DFT results

* Ac(CN2)Br (P2_1/m): r2SCAN meta-GGA hole mass (along a) 0.80 m_e, hole mass (along b) 3.0 m_e, hole mass (normal to the ab plane) 30 m_e
* Ba2FeWO6 (R-3m): r2SCAN+U hole mass (in the ab plane) 9.9 m_e, hole mass (along c) 22 m_e
* FrFeCr2O8 (P-3): r2SCAN+U hole mass (in the ab plane) 5.8 m_e, hole mass (along c) 13 m_e
* PaBr2Cl2 (Cmmm): r2SCAN+rVV10 hole mass (along c) 2.9 m_e